Simulation summary

At the EAM (force field) level, Co2CuAl3 (space group C2/m, #12) (under biaxial strain of -2.4% in the (001) plane) (remark: doubtful: it relaxed to a cell whose proportions differ from the given one's by over 8%) shows a strain energy of 8.149 meV atom⁻¹ and a direction-averaged in-plane stress σip (positive for tension) of -3.854 GPa.
According to PET-MAD-S 1.6 (machine-learned potential), Cs3TiF7 (space group P4/mbm) (+2.4% biaxial strain in the (001) plane, other dimensions held) has a strain energy of 3.661 meV atom⁻¹ and a direction-averaged in-plane stress σip (positive for tension) of 1.129 GPa.
According to DFT (PBEsol), scheelite-type CaMoO4 (space group I41/a, #88) (under biaxial strain of -1% in the (001) plane) has a strain energy of 1.399 meV atom⁻¹ and a direction-averaged in-plane stress σip (positive for tension) of -1.813 GPa.
According to DFT (PBEsol), PbZr3O4F6 (space group Fm-3m, #225) (under biaxial strain of +0.75% in the (001) plane) has a strain energy of 0.771 meV atom⁻¹ and a direction-averaged in-plane stress σip (positive for tension) of 1.802 GPa.